Simulation summary

Task: estimate the HSE06 result for interstitial H in the SiO₂/Ge(001) interface region (4.2 Å into the Ge from interface 2, bonded to 2 Ge at charge +1, bonded to 1 Ge at charge -1) (remark: one site in one model; shallow levels aren't counted; its depth differs with its charge).
Answer: energetically favored charge state with E_F at the VBM of germanium 1 e and stable charge state with the Fermi level at the conduction band minimum of Ge -1 e